First-principles data

At the HSE level, the (11-20) surface of SrBeSbH (P3m1) (16.8 Å film) shows an electron affinity of 2.86 eV.